Computed values

* As16S17 (P1): HSE06 volume 34.6 Å^3/atom
* Ta2BeSi (P21/m): r2SCAN volume 13.9 Å^3/atom